According to PBEsol, Ag2SiSTe2 (Cmc21) has a v_t (polycrystal) of 1.607 km s⁻¹ and a Debye temperature Θ_D from the average sound velocity of 182.4 K.
According to LDA, TiSn2Se6 (C2/m) has a volume per atom of 23.3 A^3/atom.